Calculated properties

Calculations on MnNb2Pd9 in P4/mmm, tetragonal with LDA yield a mean density of states in a window of roughly ±0.4 eV centred on E_F of 0.660 states/eV per atom, a spin polarization near the Fermi level of 1.95 % and a largest on-site spin moment of 3.984 μB.
Calculations on CrMg5Ni2O8 in P4/mmm, tetragonal with OFR2 yield a mean density of states in a window of roughly ±0.4 eV centred on E_F of 0.162 states/eV per atom, a spin polarization near the Fermi level of -51.63 % and a largest on-site spin moment of 3.340 μB.
With rev-vdW-DF2, we obtain for Au7In2Pd2 in C2/m, monoclinic a mean density of states in a window of roughly ±0.4 eV centred on E_F of 0.395 states/eV per atom.
Calculations on S3Se5VW3 in P3m1, trigonal with rev-vdW-DF2 yield a mean density of states in a window of roughly ±0.4 eV centred on E_F of 0.194 states/eV per atom, a spin polarization near the Fermi level of -5.26 % and a largest on-site spin moment of 0.781 μB.